Computed values

Calculations on InAl3N4 in Cm with r2SCAN yield a volume at 300 K of 11.72 Å³/atom, a density at 300 K of 4.46 g/cm³, a static bulk modulus of 189 GPa, a bulk modulus at 0 K of 184 GPa, a bulk modulus at 300 K of 183 GPa and a heat capacity at constant pressure at 300 K of 132.0 J/(mol K).